DFT results

Hf2CAs in P63/mmc | DFT-r2SCAN | formation energy: -1.10 eV/atom